Calculated properties

At the hybrid DFT (HSE06) level, Mo at the Hf position in monoclinic HfO2 (charge -1, spin 3/2, about C1 symmetry, nucleus: O with 3 Hf at 2.08 to 2.13 Å, 2.69 Å from the atom with the most spin) shows an isotropic ¹⁷O hyperfine coupling a of -11.3 MHz, an axial ¹⁷O hyperfine coupling b (A∥ = a + 2b) of -1.83 MHz, a quadrupole coupling eQVzz/h of ¹⁷O of 1.79 MHz, a field-gradient asymmetry η of 0.38, a net spin on the atom (in its Voronoi cell) of 0.051 electrons and a net s spin on the atom (in its PAW sphere) of 0.004 electrons. At the HSE06 ΔSCF on r²SCAN+rVV10 geometries level, an O atom (in C5H7HfO2; bonded to H and Hf; accepting an H bond from O, donating an H bond to O; one of 2 alike) of the adsorbed product of the step O-Hf(C5H5)(NMe2)(OH)* + H2O → O-Hf(C5H5)(OH)2* + HNMe2 (earlier: HfCp(NMe2)3 binds at O-H and loses NMe2 as HNMe2, then H2O replaces the grafted group's NMe2 with OH, releasing HNMe2) on α-cristobalite SiO2(101) surface with 4.9 single silanol groups per nm² (at a coverage of 0.61/nm²) (remark: its lab check passed, but had no case like this; the product may have lower forms) shows a core-level O 1s binding energy (from the vacuum level of the adsorbate-free surface, calibrated to one measured line) of 537.34 eV and a core-level O 1s binding-energy shift (relative to the substrate's own line) of -0.61 eV. At the DD-RSH-CAM level, C on Sn's site in rutile SnO2 (space group P42/mnm) shows an emission width at 300 K (hole capture at charge 0) of 0.73 eV. At the r²SCAN+rVV10 level, a (110)-oriented rock-salt SrO/BaO superlattice (1/1 cation-plane stacking, zero stress, P4mm symmetry) (remark: not checked against measurements) shows an effective coordination number of Ba of 6, a largest displacement of Ba from its ideal site of 0.02 Å and a largest displacement of O from its ideal site of 0.02 Å. According to r²SCAN + Boltzmann transport with a constant mean free path, SrPtSi (space group P213, No. 198) (geometry optimized at the r²SCAN level) (remark: this method missed its lab check) has an apparent carrier density from the size of the mean Hall coefficient at 295 K of 0.556 ×10²² cm⁻³ and a Hall mobility at 295 K per nm of mean free path of 2.78 cm²/(V s). At the binary-encounter-Bethe (BEB) theory on Hartree-Fock orbitals with an ωB97M-V threshold level, gaseous SnCl2(thf) (name: dichloro(tetrahydrofuran)tin) (remark: not checked against measurements) shows an electron-impact ionization rate coefficient (Maxwellian electrons, kT = 2 eV) of 5.4e-16 m³/s, an electron-impact ionization rate coefficient (Maxwellian electrons, kT = 3 eV) of 4.3e-15 m³/s, an electron-impact ionization rate coefficient (Maxwellian electrons, kT = 5 eV) of 2.8e-14 m³/s and an electron-impact ionization rate coefficient (Maxwellian electrons, kT = 10 eV) of 1.5e-13 m³/s. At the r²SCAN+rVV10 level, Fe3/Ru(0001) (most favorable lying-down configuration) (remark: its magnetic state differs between methods) shows a shortest Fe-Fe distance within the cluster of 2.76 Å, a shortest distance to a surface Ru atom of 2.43 Å, a net Bader charge on the cluster of 0.99 e, a net Hirshfeld spin moment on the cluster of 10.2 μB and an adhesion energy against the free cluster frozen in this shape (positive if bound) of 10.03 eV. According to r²SCAN+rVV10//rev-vdW-DF2, the reaction C2H2* → CHC* + H* on Al-terminated θ-CuAl2(001) (remark: not checked against measurements; the surface itself rearranges) has a reaction energy (each species adsorbed separately) of 1.12 eV. At the optB86b-vdW on r²SCAN geometries level, Pt in solid solution in TiSi2 (space group Fddd, No. 70) (Δμi ≤ 0 and vacancy E_f ≥ 0 as the only bounds on the rich limits, no limits from other compounds) (remark: the same calculation in r2SCAN missed its lab check; this route is in doubt) shows an equilibrium activation energy of diffusion by Si vacancies, from its most stable site (Ti-rich) of 1.94 eV and an equilibrium activation energy of diffusion by Si vacancies, from its most stable site (Si-rich) of 3.86 eV. According to LAK + Boltzmann transport with a constant mean free path, FeB-type TiSi (r2SCAN-optimized geometry with lattice parameters b < c < a) (remark: not checked against measurements) has a transverse orbital magnetoresistance Δρ/ρ (averaged over three axes, with field times mean free path at 100 T nm) of 4.5 %, a transverse orbital magnetoresistance Δρ/ρ (averaged over three axes, with field times mean free path at 1000 T nm) of 130 %, a longitudinal orbital magnetoresistance Δρ/ρ (averaged over three axes, with field times mean free path at 100 T nm) of 1.9 % and a longitudinal orbital magnetoresistance Δρ/ρ (averaged over three axes, with field times mean free path at 1000 T nm) of 36 %. At the HSE06 on r²SCAN geometries level, a Ga atom (bonded to 5 O; 3.93 Å from the defect) at an O vacancy (charge +2; the missing O was bonded to 2 In and 1 Ga; nearest metals In at 2.4 Å, In at 2.5 Å, Ga at 2.9 Å, Ga at 3.0 Å and Zn at 3.1 Å) in low-density a-InGaZnO4 model with ρ = 5.53 g·cm⁻³ (remark: such values missed their lab check; a learned potential made the glass) shows a quadrupole coupling C_Q of ⁷¹Ga of 20.6 MHz. According to r²SCAN with semicore states, a Ga atom (bonded to 5 O at 1.88 to 2.18 Å) in amorphous In-Ga oxide (In:Ga = 1:5) (defect-free, quenched sample 2) (remark: such values missed their lab check; a learned potential made the glass) has a quadrupole coupling C_Q of ⁷¹Ga of -8.8 MHz. At the r²SCAN ΔSCF level, an O atom (bonded to 1 Ti at 1.96 Å and 2 Hf at 2.02 to 2.04 Å; 0.1 Å from the defect's centre; 1.9 Å into the monoclinic HfO2(010) from the electrode's outer plane) at an O vacancy (2.0 Å into the monoclinic HfO2(010) from the electrode's outer plane) in a stack of monoclinic HfO2(010) sandwiched between TiN(001) electrodes with an excess of 3.7 O atoms/nm² (remark: atoms' shifts narrowly missed their lab check; one small model of the interface; includes a wider rearrangement of the stack; atoms move off their sites; the defect has rebonded away from its first site; the shift's zero is unsure by a few tenths of an eV) shows a core-level O 1s binding-energy shift (relative to the mean line 3 to 5.5 Å from the metal in the monoclinic HfO2(010) without the defect) of -0.24 eV. At the DFT (PBEsol) level, wurtzite Al0.75Sc0.25N with La on 8.33% of the cation sites ((0001) film at +2% biaxial strain, one quasi-random Al32Sc12La4N48 cell, single domain) (remark: the same calculation in r2SCAN+rVV10 missed its lab check) shows a piezoelectric constant d33,f of a clamped film (along its normal) of 17.12 pm/V. At the TASK on r²SCAN geometries level, bulk SiGe (F-43m) in which 3.12% of the silicon sites are occupied by bismuth (impurity density 7.3×10²⁰ cm⁻³) (ordered alloy, periodic dopants in charge state q = 0, undoped lattice parameters from r2SCAN, w/o SOC) (remark: not checked against measurements) shows a Fermi level above the conduction band edge (undoped host with as many electrons in rigid bands) of 0.237 eV and a density of states at the Fermi level (undoped host with as many electrons in rigid bands) of 4.6e+21 per eV per cm³. At the DFT (PBEsol) level, the tetragonal P42/nmc phase of HfO2 with Y (6.25% of cation sites) and Gd (6.25% of cation sites), charge-balanced by vacancies on 3.12% of the O sublattice (fully relaxed Hf28Y2Gd2O62 supercell, one special quasi-random structure) (remark: the same calculation in r2SCAN+rVV10 missed its lab check; the tetragonal cell is distorted, and is tetragonal only on average) shows a mean static permittivity (at fixed strain) of 30.0, a lowest principal static permittivity (at fixed strain) of 27.5, a middle principal static permittivity (at fixed strain) of 30.3 and a highest principal static permittivity (at fixed strain) of 32.3. At the r²SCAN+rVV10 level, wurtzite AlN with Ga on 50% of the cation sites (stress-free, one quasi-random Al24Ga24N48 cell) (remark: this method missed its lab check) shows an optical permittivity perpendicular to c of 4.73 and an optical permittivity along c of 4.90. At the r²SCAN+rVV10 level, layered hexagonal (held flat) GaN with Lu on 41.7% of the cation sites (stress-free, one quasi-random Ga28Lu20N48 cell) (remark: not checked against measurements) shows an energy relative to the wurtzite phase of 176.7 meV per formula unit. According to CCSD(T)//ωB97X-D3(BJ), the gas-phase DEA channel Mo(NH2) + e⁻ → Mo⁻ + NH2 (remark: not checked against measurements; a structure keeps a stray imaginary mode) has a thermochemical threshold energy at 0 K of 1.99 eV. At the DD-PBE0 level, interstitial O in amorphous In-Ga-Zn-O with an In:Ga:Zn atomic ratio of 2:1:3 (at a site where it rests at charge 0 as a peroxide ion, with O bonded to In at 2.16 Å, In at 2.25 Å, In at 2.29 Å, and O bonded to Zn at 2.07 Å, Zn at 2.10 Å) (remark: a learned potential made the glass; not checked against measurements, and a related check on crystals missed; a single hole may be bound too weakly; one site in one model; a lower form of another sort isn't counted) shows a transition level below conduction band (0/-1) of 0.64 eV and a transition level above valence band (0/-1) of 2.37 eV. According to ωB97M-V//ωB97X-D3(BJ), gaseous CF3CF2CF (remark: not checked against measurements) has an adiabatic electron affinity of 2.00 eV. At the ωB97M-V//ωB97X-D3(BJ) level, gaseous TiMeF (name: fluoro(methyl)titanium) (remark: not checked against measurements) shows a vertical ionization energy of 7.39 eV, an adiabatic ionization energy of 7.19 eV, a vertical electron affinity of 0.67 eV, an adiabatic electron affinity of 0.73 eV and an anion vertical detachment energy of 0.73 eV. At the ωB97X-D3(BJ) level, gaseous SnOBr2⁺ (doublet, cation of: dibromooxotin) shows a Sn-O distance of 1.935 Å, a Sn-Br distance (center to ligand) of 2.351 Å, a Br-Sn-Br angle of 127 degrees and a Br-Sn-O angle of 116 degrees. At the r²SCAN+rVV10 level, one W atom on a substrate-free 1H-MoS2 single layer with an isolated S vacancy in the upper atomic plane of S (where the adatom comes to rest after approaching the upper face) shows a Bader charge of W of 0.55 e, a Hirshfeld moment of W of 1.67 μB, a net spin moment of 2 μB, a shortest W-Mo distance of 2.48 Å and a shortest W-S distance of 2.74 Å. At the harmonic transition-state theory on r²SCAN+rVV10//rev-vdW-DF2 level, the reaction H2* → 2 H* on Mo(110) precovered with 1.1 PhEt per nm² (1.75 nm² cell, PhEt: ethylbenzene) (remark: the same calculation in rev-vdW-DF2 missed its lab check on clean surfaces' barriers; it may split as it lands) shows a log10 of the forward rate constant in s⁻¹ (200 °C) of 13.0, a log10 of the forward rate constant in s⁻¹ (300 °C) of 13.1 and a log10 of the forward rate constant in s⁻¹ (400 °C) of 13.1. At the DD-r²SCAN level, Cr at the La position in A-type La2O3 (most favourable atomic arrangement for each defect charge) (remark: the supercell may bias an open shell's anisotropy; not checked against measurements) shows a slope of the formation energy with tensile biaxial strain in the (001) plane (charge 0) of 170 meV/%, a slope of the formation energy with tensile strain under uniaxial stress along [100] (charge 0, minimum over orientations) of 18 meV/% and a slope of the formation energy with tensile strain under uniaxial stress along [100] (charge 0, maximum over orientations) of 62 meV/%. At the HSE06 on r²SCAN+rVV10 geometries level, Mg-doped orthorhombic Pbcn HfO2 with 6.25% of cation sites doped and charge-compensating O vacancies on 3.12% of O sites (fully relaxed Hf30Mg2O62 supercell, one special quasi-random structure) (remark: not checked against measurements) shows a highest filled level relative to the polar Pca21 phase's (aligned at the anions) of -0.25 eV and a lowest empty level relative to the polar Pca21 phase's (aligned at the anions) of -0.17 eV. At the harmonic transition-state theory on rev-vdW-DF2 level, HCl(a) + O(a) → OH(a) + Cl(a) on W(110) (remark: this method missed its lab check on barriers; no saddle, as the path falls straight to the products) shows a log10 of the forward rate constant in s⁻¹ (200 °C, per site at unit coverages) of 13.0, a log10 of the forward rate constant in s⁻¹ (300 °C, per site at unit coverages) of 12.9, a log10 of the forward rate constant in s⁻¹ (400 °C, per site at unit coverages) of 12.6 and a log10 of the backward rate constant in s⁻¹ (300 °C, per site at unit coverages) of 5.6. At the scalar-relativistic CCSD(T) level, an isolated pair of neutral Sc and Ir atoms (lowest electronic state found, head-on collision, by centre-of-mass energy) (remark: not checked against measurements; lacks spin-orbit coupling, which matters here) shows a distance of closest approach (at 1 eV) of 1.586 Å, a distance of closest approach (at 3 eV) of 1.541 Å, a distance of closest approach (at 10 eV) of 1.436 Å, a distance of closest approach (at 30 eV) of 1.279 Å and a distance of closest approach (at 100 eV) of 1.059 Å. According to r²SCAN+rVV10, SiHCl3 on free-standing monolayer MoS2 with 1/16 of the top-layer S atoms removed (molecular adsorption, coverage 0.72 nm⁻²) has a deformation energy of the surface of 0.00 eV, a deformation energy of the adsorbate of 0.00 eV, an interaction energy of the deformed adsorbate and surface of -0.42 eV, a nonlocal dispersion term of the adsorption energy of -0.31 eV, a zero-point energy change on adsorption of 0.01 eV and a highest harmonic wavenumber of the adsorbate of 2303 cm-1. According to r²SCAN-D4//ωB97X-D3(BJ), gaseous PbCl (name: lead monochloride) (remark: not checked against measurements) has a vertical ionization energy of 7.54 eV, an adiabatic ionization energy of 7.48 eV, a vertical electron affinity of 1.16 eV, an adiabatic electron affinity of 1.32 eV and an anion vertical detachment energy of 1.38 eV. According to rev-vdW-DF2//r²SCAN+rVV10, the reaction Ca* + WF6(g) → [1 W in Ca's place, with 4 F adsorbed]* + CaF2(g) at a top Ca atom (originally bonded to 5 O) on unpassivated CaO(100) surface (1.37 nm² slab cell) (remark: not checked against measurements) has a reaction energy of the conversion of -3.50 eV.